a Si dangling bond (backed by three C) near the interface of SiO2 on 4H-SiC(11-20) (0.8 Å into the 4H-SiC from interface 1) was studied in r2SCAN (remark: one site in one model; shallow levels aren't counted), where its lowest-formation-energy charge state with the Fermi level at the valence band edge of 4H-SiC equals 1 e and its stable defect charge in the n-type limit (EF = E_CBM) of 4H-SiC equals -1 e.